TlYZnS<sub>3</sub> in Cmcm, No. 63
functional: r2SCAN
n(S 3p) per atom summed over filled states: 4.9
VBM-referenced center of mass of the occupied S 3p partial DOS: -2.11 eV

PbCd<sub>2</sub>MnO<sub>6</sub> in P2<sub>1</sub>/c, No. 14
functional: r²SCAN+U
n(Pb 6s) per atom summed over filled states: 0.9
VBM-referenced center of mass of the occupied Pb 6s partial DOS: -7.33 eV
n(Pb 6p) per atom summed over filled states: 0.9
VBM-referenced center of mass of the occupied Pb 6p partial DOS: -3.86 eV
n(Cd 4d) per atom summed over filled states: 9.9
VBM-referenced center of mass of the occupied Cd 4d partial DOS: -6.33 eV

α-lanthanum metaborate
functional: r2SCAN
n(O 2p) per atom summed over filled states: 4.9
VBM-referenced center of mass of the occupied O 2p partial DOS: -3.05 eV

Ni<sub>5</sub>Ga in Cmmm, No. 65
functional: r2SCAN
n(Ni 3d) per atom summed over filled states: 8.8
occupied Ni 3d band centre relative to E<sub>F</sub>: -2.10 eV
n(Ga 4s) per atom summed over filled states: 1.3
occupied Ga 4s band centre relative to E<sub>F</sub>: -7.75 eV
n(Ga 4p) per atom summed over filled states: 2.6
occupied Ga 4p band centre relative to E<sub>F</sub>: -4.41 eV

Ag<sub>2</sub>MgSiS<sub>4</sub> in I-42m, No. 121
functional: r2SCAN
n(Ag 4d) per atom summed over filled states: 9.8
VBM-referenced center of mass of the occupied Ag 4d partial DOS: -3.03 eV
n(Si 3p) per atom summed over filled states: 2.2
n(S 3p) per atom summed over filled states: 5.0
VBM-referenced center of mass of the occupied S 3p partial DOS: -3.15 eV

CuGeON in Pmc2<sub>1</sub>, No. 26
functional: r2SCAN
n(O 2p) per atom summed over filled states: 5.0
VBM-referenced center of mass of the occupied O 2p partial DOS: -4.93 eV
n(N 2p) per atom summed over filled states: 4.5
VBM-referenced center of mass of the occupied N 2p partial DOS: -5.42 eV

YAuGa<sub>4</sub> in Cmcm, No. 63
functional: r2SCAN
n(Y 4d) per atom summed over filled states: 2.2
occupied Y 4d band centre relative to E<sub>F</sub>: -2.95 eV
n(Au 5d) per atom summed over filled states: 9.4
occupied Au 5d band centre relative to E<sub>F</sub>: -6.15 eV
n(Ga 4s) per atom summed over filled states: 1.1
occupied Ga 4s band centre relative to E<sub>F</sub>: -6.64 eV

Rb<sub>7</sub>NaSi<sub>8</sub> in Pa-3, No. 205
functional: r2SCAN
n(Rb 4p) per atom summed over filled states: 6.0
VBM-referenced center of mass of the occupied Rb 4p partial DOS: -11.73 eV
n(Si 3p) per atom summed over filled states: 3.1
VBM-referenced center of mass of the occupied Si 3p partial DOS: -1.35 eV

LaCuAsO in P4/nmm, No. 129
functional: r2SCAN
n(As 4s) per atom summed over filled states: 1.7
occupied As 4s band centre relative to E<sub>F</sub>: -11.03 eV
n(As 4p) per atom summed over filled states: 4.0
occupied As 4p band centre relative to E<sub>F</sub>: -2.88 eV
n(O 2p) per atom summed over filled states: 4.7
occupied O 2p band centre relative to E<sub>F</sub>: -3.59 eV

RbH<sub>3</sub>Te in Pnnm, No. 58
functional: r2SCAN
n(Rb 4p) per atom summed over filled states: 6.0
VBM-referenced center of mass of the occupied Rb 4p partial DOS: -11.71 eV
n(H 1s) per atom summed over filled states: 1.0
VBM-referenced center of mass of the occupied H 1s partial DOS: -7.12 eV
n(Te 5s) per atom summed over filled states: 1.9
VBM-referenced center of mass of the occupied Te 5s partial DOS: -10.10 eV

In<sub>2</sub>CrGeSe<sub>6</sub> in C2/c, No. 15
functional: r²SCAN+rVV10
n(In 5s) per atom summed over filled states: 1.0
VBM-referenced center of mass of the occupied In 5s partial DOS: -6.56 eV
n(In 5p) per atom summed over filled states: 1.6
n(Cr 3d) per atom summed over filled states: 4.7
VBM-referenced center of mass of the occupied Cr 3d partial DOS: -2.59 eV
n(Ge 4s) per atom summed over filled states: 1.6

yttrium pyrogermanate (Y<sub>2</sub>Ge<sub>2</sub>O<sub>7</sub>) in C2/m, No. 12
functional: r2SCAN
n(Y 4d) per atom summed over filled states: 1.1
VBM-referenced center of mass of the occupied Y 4d partial DOS: -2.29 eV
n(Ge 4s) per atom summed over filled states: 0.5
VBM-referenced center of mass of the occupied Ge 4s partial DOS: -6.66 eV
n(Ge 4p) per atom summed over filled states: 1.0
VBM-referenced center of mass of the occupied Ge 4p partial DOS: -3.56 eV